When Tl2PdCl3Br (#38) (+0.8% axial strain in the [001] direction) is calculated with DFT-PBEsol, the E_strained − E_unstrained is 0.107 meV atom⁻¹ and the uniaxial stress (tension positive) is 0.142 GPa.

When Sc2GaP (#166) is calculated with PET-MAD-S 1.6 (machine-learned potential), the formation energy is -1.03 eV atom⁻¹.

When SrCdSn2P4 (#82) is calculated with DFT-HSE06, the computed VBM–CBM gap is 0.98 eV.

When RuRhGaGe (#216) is calculated with MACE-MPA-0 (machine-learned potential), the Voigt–Reuss–Hill shear modulus is 62.32 GPa, the Young's modulus (Voigt–Reuss–Hill average) is 170.5 GPa, the elastic stiffness coefficient c11 is 311.2 GPa, the elastic stiffness coefficient c12 is 166.2 GPa, the elastic stiffness coefficient c44 is 56.34 GPa and the polycrystalline Poisson's ratio ν (Hill average) is 0.368.

When 3R-MoSe2 (-2% axial strain in the [11-20] direction) is calculated with HSE06+D3, the computed Eg (direct) is 2.103 eV, the E_strained − E_unstrained is 5.016 meV atom⁻¹ and the uniaxial stress (tension positive) is -3.982 GPa. In experiments on unstrained MoSe2 (P63/mmc), the smallest direct gap is 1.55 eV (single crystal, 300 K, A exciton transition energy, exciton binding not added, piezoreflectance).

When Nb3In (#194) is calculated with mBEEF, the mean density of states in a window of roughly ±0.2 eV centred on EF is 1.175 states/eV per atom.

When antiperovskite Mn4N (at p = 12 GPa) is calculated with HSE03, the computed VBM–CBM gap is 0.00 eV.

When Ba4SbBr5 (Immm) is calculated with DFT-r2SCAN, the volume is 42.5 Å^3/atom.

When Zr2AlN (R-3m) is calculated with DFT-r2SCAN, the (ρλ)_ab is 17.40 10⁻¹⁶ Ω m² and the c-axis resistivity scaling figure of merit (ρ0λ) is 15.86 10⁻¹⁶ Ω m².

We ran DFT-HSE06 on RbAu3Te2 (P-3m1) (remark: doubtful: two programs disagree under PBEsol) and found that its computed Eg (direct) is 2.793 eV.

We ran DFT (LDA) on Mg4SSe3 (Pm-3m) (at 3 GPa) and found that its volume is 18.2 Å^3/atom.

When CrRh4 (#87) (+1% axial strain in the [100] direction) is calculated with AM05+SOC, the mean density of states in a window of roughly ±0.2 eV centred on EF is 1.138 states/eV per atom, the largest on-site spin moment is 1.942 Bohr magnetons and the maximum magnitude of the site-projected orbital moment is 0.017 Bohr magnetons.

We ran DFT-r2SCAN on Ga3Al4As7 (#160) and found that its a-axis lattice constant is 4.013 Å, its lattice parameter c is 68.76 Å, its crystal density is 4.372 g/cm^3 and its average nearest-neighbor distance is 2.455 Å.

We ran DFT-r2SCAN on Sc2CoIn (#123) ((100)-plane biaxial strain: -0.5%) (remark: without LO-TO splitting) and found that its ω_max(Γ) is 267 cm⁻¹.

When Ba5SrO2S4 (C2/m) is calculated with DFT-r2SCAN (remark: doubtful), the CBM effective mass is 0.48 mₑ.

We ran HISS+SOC on Ag2Te2S (#12) and found that its computed VBM–CBM gap is 0.00 eV.

We ran DFT-PBEsol on Ga5PBi3Sb (Imm2) and found that its Debye temperature ΘD from the average sound velocity is 206.3 K.

We ran DFT-PBEsol on CsRbAg2S2 (#99) and found that its elastic stiffness coefficient c13 is 17.66 GPa, its elastic stiffness coefficient c33 is 29.69 GPa, its elastic stiffness coefficient c44 is 10.74 GPa, its polycrystalline Poisson's ratio ν (Hill average) is 0.279, its polycrystalline P-wave velocity is 2.812 km/s and its shear sound speed (polycrystalline) is 1.556 km/s.

When TiV4W (#216) is calculated with PBEsol+DMFT, the largest paramagnetic-state d-shell local moment at long times is 0.191 Bohr magnetons, the maximum instantaneous local moment of a d shell is 1.872 Bohr magnetons and the effective mass enhancement is 1.179.

We ran DFT (LDA) on rutile VO2 (#136) (+2% uniaxial deformation along [110], cell otherwise fixed) and found that its computed VBM–CBM gap is 0.00 eV. As measured, unstrained VO2 (P21/c) has a band gap of 0.6 eV (298 K).

When ZrGeO4 (#65) (at p = 6 GPa) is calculated with DFT-PBEsol, the lowest zone-centre optic mode frequency (negative when imaginary) is 97.08 cm⁻¹.

We ran DFT-PBEsol on 1T-SiTe2 and found that its Drude plasma energy ħω_p averaged over directions is 4.105 eV, its intraband plasma energy for polarisation parallel to the basal plane is 4.855 eV, its Drude ħω_p (c-axis component) is 1.845 eV, its mean ρ0 × λ over crystal directions is 19.11 10⁻¹⁶ Ω m² and its (ρλ)_ab is 13.72 10⁻¹⁶ Ω m².

When BaMg2Cu2 (#139) is calculated with DFT-PBEsol, the lowest zone-centre optic mode frequency (negative when imaginary) is 95.50 cm⁻¹.

We ran SevenNet-l3i5+D3(BJ) (machine-learned potential) on CsTaOBrF3 (P1) and found that its formation energy is -2.82 eV atom⁻¹.